Simulation summary

HSE06-D3(BJ) on r2SCAN+rVV10 geometries predicts that one Cl2 molecule on suspended single-layer hexagonal BN containing an 16-atom vacancy of four rings fused as in pyrene, with 10 edge atoms each passivated by a single H (the relaxed defect's two sides differ, and one is called the upper, in its physisorption well on the way in from above) (remark: the molecule can also react with the sheet) has a calculated gap between the filled and empty levels at Γ (in a periodic sheet of 122 atoms) of 2.71 eV.